First-principles data

PBE run on rhombohedral RbLiTaNbO₆ (space group R3, no. 146), in the unit cell of KLiTaNbO₆ (remark: doubtful) finished: hole mass (harmonic mean over directions) = 1.927 m_e
PBE run on trigonal potassium copper chromium oxide K₃CuCr₂O₈ (space group P3̄m1, no. 164) (remark: doubtful) finished: hole mass (harmonic mean over directions) = 5.664 m_e
PBEsol run on tetragonal Cs₂Sn₂Cl₃Br₃ (space group P4mm, no. 99) finished: hole mass (harmonic mean over directions) = 0.146 m_e
PBE run on PbSn3O4 (space group Cm) finished: hole mass (harmonic mean over directions) = 1.018 m_e
LDA run on orthorhombic lithium lanthanum tin oxide LiLaSn₂O₆ (space group Pmm2, no. 25) (remark: doubtful) finished: hole mass (harmonic mean over directions) = 1.758 m_e
PBE+D3(BJ) run on Mo4Te3S5 (space group Cm), -1% biaxial strain in the (100) plane finished: hole mass (harmonic mean over directions) = 2.540 m_e, energy relative to the unstrained cell = 2.952 meV/atom, mean in-plane stress, positive in tension = -2.253 GPa
GFN1-xTB (tight binding) run on orthorhombic B₃NP₂ (space group Imm2, no. 44), (100) in-plane biaxial strain of +3%, no out-of-plane cell relaxation finished: hole mass (harmonic mean over directions) = 0.326 m_e, energy relative to the unstrained cell = 29.14 meV/atom, mean in-plane stress, positive in tension = 14.92 GPa
r2SCAN run on rhombohedral Cd₂Zn₂S₃Se (space group R3m, no. 160), +3% [0001] uniaxial strain, lateral dimensions fixed finished: hole mass (harmonic mean over directions) = 0.413 m_e, energy relative to the unstrained cell = 7.241 meV/atom, uniaxial stress, positive in tension = 3.523 GPa